Calculated properties

DFT (r2SCAN) run on RhZr2Te6 (No. 166), (0001)-oriented surface finished: workfunction = 4.87 eV
DFT (r2SCAN) run on AcTiGe3 (No. 194), (10-10)-oriented surface finished: workfunction = 3.77 eV
r²SCAN+rVV10 run on Ra6AgS5 (No. 164), (01-12)-oriented surface finished: workfunction = 2.24 eV
DFT (r2SCAN) run on TaHg2Ga (P4/mmm), (110) surface finished: workfunction = 4.38 eV
DFT (r2SCAN) run on LaPbGe (Cmcm), (150) surface finished: workfunction = 3.45 eV
DFT (r2SCAN) run on Y3HfN4 (No. 166), (01-15)-oriented surface finished: workfunction = 2.30 eV
DFT (r2SCAN) run on HfRuIrIn (No. 131), (112)-oriented surface finished: workfunction = 4.41 eV
DFT (r2SCAN) run on hexagonal CoNiP (No. 189), (20-21)-oriented surface, without spin polarization finished: workfunction = 4.69 eV
DFT (r2SCAN) run on Ir4GeSb3 (P21/m), (011) surface finished: workfunction = 4.84 eV
DFT (r2SCAN) run on V4Ni12Cu3Ga (No. 11), (001)-oriented surface finished: workfunction = 4.93 eV
DFT (PBEsol) run on Mg4Pd7Bi (P4/nmm), (001) surface finished: workfunction = 3.68 eV
DFT (r2SCAN) run on MgNiIn (No. 216), (110)-oriented surface, without spin polarization finished: workfunction = 4.00 eV
r²SCAN+rVV10 run on Bi2Se (No. 164), (0001)-oriented surface finished: workfunction = 5.28 eV
DFT (r2SCAN) run on Y2Hf4Ga3N3 (No. 63), (310)-oriented surface finished: workfunction = 3.72 eV
DFT (r2SCAN) run on Ni2Pd4Pt3 (No. 139), (109)-oriented surface finished: workfunction = 5.15 eV
DFT (PBEsol) run on Ta4Ni4In3Ga (No. 215), (110)-oriented surface, without spin polarization finished: workfunction = 4.25 eV
DFT (r2SCAN) run on YGa2 (No. 191), (11-22)-oriented surface finished: workfunction = 4.02 eV
DFT (r2SCAN) run on Pt5Ga3 (No. 51), (411)-oriented surface finished: workfunction = 5.07 eV
DFT (r2SCAN) run on Ta2WC3 (No. 62), (011)-oriented surface finished: workfunction = 4.04 eV
DFT (r2SCAN) run on ScNiGa5 (P4/mmm), (112) surface, no spin finished: workfunction = 4.46 eV
DFT (r2SCAN) run on Ti3ReO (No. 63), (010)-oriented surface finished: workfunction = 3.48 eV
DFT (r2SCAN) run on HoSnGe (No. 63), (021)-oriented surface finished: workfunction = 4.46 eV
r²SCAN+rVV10 run on BiTe2 (No. 164), (11-20)-oriented surface finished: workfunction = 4.56 eV
DFT (r2SCAN) run on Sc2ZrTlP2S2 (No. 194), (0001)-oriented surface finished: workfunction = 3.07 eV